orthorhombic Ge2N2O [Cmc21], under biaxial strain of +3% in the (001) plane by LDA -> me* 0.30 m0